gas-phase ion-pair dissociation e⁻ + SiCl(NH3) → Si(NH3)⁺ + Cl⁻ + e⁻
functional: B2GP-PLYP-D3(BJ)//ωB97X-D3(BJ)
remark: not checked against measurements
thermochemical reaction threshold ΔE(0 K): 7.10 eV

gas-phase EI fragmentation Ga(OAc)2 + e⁻ → [OAc]⁺ (rearrangement ion) + Ga(OAc) + 2e⁻
functional: r2SCAN-D4//ωB97X-D3(BJ)
remark: not checked against measurements
thermochemical reaction threshold ΔE(0 K): 10.27 eV

gas-phase dissociative ionization e⁻ + MoMeF5 → MoMeF4⁺ + F + 2 e⁻
functional: PBE0-D3(BJ)//ωB97X-D3(BJ)
remark: not checked against measurements; a ground state's spin is unsure
thermochemical reaction threshold ΔE(0 K): 12.40 eV

the gas-phase dissociative ionization e⁻ + SbF2Cl → SbFCl + F⁺ + 2 e⁻
functional: r2SCAN-D4//ωB97X-D3(BJ)
remark: not checked against measurements
thermochemical reaction threshold ΔE(0 K): 22.33 eV

dissociative electron attachment to gas-phase BF yielding F⁻ and B
functional: ωB97M-V//ωB97X-D3(BJ)
remark: not checked against measurements
thermochemical reaction threshold ΔE(0 K): 4.55 eV

gas-phase dissociative electron attachment e⁻ + MoOCl(NEtMe) → MoCl(NEtMe) + O⁻
functional: B2GP-PLYP-D3(BJ)//ωB97X-D3(BJ)
remark: not checked against measurements; a ground state's spin is unsure
thermochemical reaction threshold ΔE(0 K): 5.39 eV

gas-phase dissociative electron attachment e⁻ + SiF3(OiPr) → SiF3 + OiPr⁻
functional: B2GP-PLYP-D3(BJ)//ωB97X-D3(BJ)
remark: not checked against measurements
thermochemical reaction threshold ΔE(0 K): 3.70 eV

gas-phase dissociative electron attachment e⁻ + C6F12O → i-C3F7⁻ + CF3CF2CO, parent molecule: perfluoro(2-methyl-3-pentanone)
functional: ωB97M-V//ωB97X-D3(BJ)
remark: not checked against measurements
thermochemical reaction threshold ΔE(0 K): 0.67 eV

gas-phase negative ion formation via e⁻ + GeH2Br2 → GeH2Br⁻ + Br
functional: PBE0-D3(BJ)//ωB97X-D3(BJ)
remark: not checked against measurements
thermochemical reaction threshold ΔE(0 K): 1.09 eV

the gas-phase dissociative ionization e⁻ + Ge(OH)4 → Ge(OH)3⁺ + OH + 2 e⁻
functional: CCSD(T)//ωB97X-D3(BJ)
remark: not checked against measurements
thermochemical reaction threshold ΔE(0 K): 12.23 eV

the gas-phase ion-pair formation e⁻ + CF3CH2OH → OCH2CF3⁺ (rearranged) + H⁻ + e⁻, parent molecule: 2,2,2-trifluoroethanol
functional: PBE0-D3(BJ)//ωB97X-D3(BJ)
remark: not checked against measurements
thermochemical reaction threshold ΔE(0 K): 11.68 eV

gas-phase negative ion formation via e⁻ + NbOF3 → NbOF2⁻ + F
functional: r2SCAN-D4//ωB97X-D3(BJ)
remark: not checked against measurements
thermochemical reaction threshold ΔE(0 K): 4.95 eV

gas-phase dissociative electron attachment e⁻ + GaMe(tBu) → GaMe + tBu⁻
functional: ωB97M-V//ωB97X-D3(BJ)
remark: not checked against measurements
thermochemical reaction threshold ΔE(0 K): 1.04 eV

gas-phase dissociative electron attachment e⁻ + Co(acac)2 → Co(acac)⁻ + acac, acac: acetylacetonato
functional: B2GP-PLYP-D3(BJ)//ωB97X-D3(BJ)
remark: not checked against measurements
thermochemical reaction threshold ΔE(0 K): 4.54 eV

dissociative electron ionisation of isolated HfCl4(CO) (products: HfCl4, CO⁺, 2 e⁻)
functional: PBE0-D3(BJ)//ωB97X-D3(BJ)
remark: not checked against measurements
thermochemical reaction threshold ΔE(0 K): 14.26 eV

the gas-phase dissociative ionization e⁻ + ZnCl2(C2H4) → ZnCl(C2H4)⁺ + Cl + 2 e⁻
functional: B2GP-PLYP-D3(BJ)//ωB97X-D3(BJ)
remark: not checked against measurements
thermochemical reaction threshold ΔE(0 K): 10.98 eV